DFT results

HfZrN2 [P-6m2, no. 187], -1% [0001] uniaxial strain by r2SCAN -> DOS within ~0.4 eV of EF 0.237 states/eV per atom, ΔE vs. the undeformed cell 2.034 meV per atom, uniaxial stress (+ tensile, − compressive) -5.426 GPa
RbZn4As3 [P4/mmm, no. 123], +0.8% [110] uniaxial strain by PBEsol -> ΔE vs. the undeformed cell 0.124 meV per atom, uniaxial stress (+ tensile, − compressive) 0.303 GPa
NaSbS2 [R-3m] by mBJ (remark: doubtful) -> hole effective mass (harmonic mean over directions) 0.949 mₑ
Ge3Si [R3m], +1.2% biaxial strain in the (11-20) plane by PBEsol -> strain component in the direction normal to (11-20) -0.537 %
InLi7O4 [C2/m, no. 12] by revPBE -> theoretical Eg (direct) 1.334 eV
cubic ZrO2 by rigid-ion Morse (force field) -> energy relative to the P21/c phase 12.64 meV per atom
Mn2AlP3 [P-6m2, no. 187], at 9 GPa by PBEsol -> cell length a 3.530 angstrom, lattice parameter c 6.994 angstrom, ρ_calc 5.055 g/cc, average nearest-neighbour interatomic distance 2.270 angstrom, P-site bond distance averaged over the first neighbor shell 2.521 angstrom
YAlN2 [R-3m, no. 166] by PBEsol (remark: doubtful) -> average high-frequency dielectric constant 9.365, orientationally averaged refractive index in the long-wavelength limit 3.060
Mn3Pt [Pm-3m, no. 221] by PBEsol (remark: not the ground state) -> magnetic moment 0.40 μB/atom
SnCdGe2N4 [Cm, no. 8] by r2SCAN (remark: doubtful) -> hole effective mass (harmonic mean over directions) 0.877 mₑ
Nb2W5 [C2/m, no. 12], +1% [100] uniaxial strain by MACE-MPA-0 (machine-learned potential) -> V/N 16.7 A^3/atom
Ca2YNbO6 [Cc, no. 9] by r2SCAN -> Ca-site bond distance averaged over the first neighbor shell 2.320 angstrom
Al2PAs [F-43m, no. 216] by MACE-MPA-0 (machine-learned potential) (remark: without LO-TO splitting) -> highest Γ-point phonon frequency 393 cm-1
RuNi3Ge2Si2 [Pm, no. 6] by MACE-MPA-0 (machine-learned potential) -> V/N 13.3 A^3/atom
Sb2S3 [R-3m, no. 166] by PET-OMAD-S+D3(BJ) (machine-learned potential) (remark: without LO-TO splitting) -> highest Γ-point phonon frequency 293 cm-1
PtCdC2 [P4/nmm, no. 129], at 15 GPa by PBE (remark: doubtful) -> lattice parameter c 6.975 angstrom, shortest Cd–X distance (X in the first shell) 2.158 angstrom, maximum first-shell Cd–neighbour separation r_max 2.158 angstrom
WZrS4, sheet, +1% uniaxial strain in its plane, at right angles to a shortest lattice vector by PBE -> work function 6.06 eV
Hg2SeTe [P3m1, no. 156] by PBE -> V/N 34.6 A^3/atom
Sr2HfTiO6 [P4/mmm, no. 123], at 10 GPa by PBEsol -> electron effective mass 0.59 mₑ
Cs2SnBr6 [Fm-3m, no. 225], lattice parameters set to Cs2SnI6 values by LDA -> VRH shear modulus G 2.02 GPa, VRH Young's modulus 4.19 GPa, elastic tensor component C11 5.19 GPa, elastic tensor component C12 -0.33 GPa, elastic tensor component C44 1.64 GPa
La2CoO4 [I4/mmm, no. 139] by PBEsol -> incompressibility 167 GPa
NbTa2 [P-3m1, no. 164] by PBEsol -> formation enthalpy 0.29 eV/atom
TaNb4C5 [R-3m, no. 166] by LAK (remark: doubtful: the k-mesh, or the interpolation on it, may be too coarse) -> DOS within ~0.2 eV of EF 0.366 states/eV per atom
Si3Ge3N8 [Pm, no. 6], -2.25% biaxial (001) strain at constant perpendicular cell length by PBE -> hole effective mass (harmonic mean over directions) 1.363 mₑ